First-principles data

Q: What does MACE-MPA-0+D3(BJ) (machine-learned potential) give for Hf4Sn2SiGeO16 (P-4m2)?
A: The maximum phonon frequency at Γ (simulation cell) is 955.4 cm-1.

Q: What does GGA-PBE give for HfMoC (P3m1)?
A: The E_form is -0.45 eV atom⁻¹.